Hf on Ga's site near the interface of amorphous Al2O3 on β-Ga2O3(-201), 2.3 Å into β-Ga2O3 from interface 1
functional: HSE
remark: one site in one model; shallow levels aren't counted
stable charge across the gap of β-Ga2O3: 1 e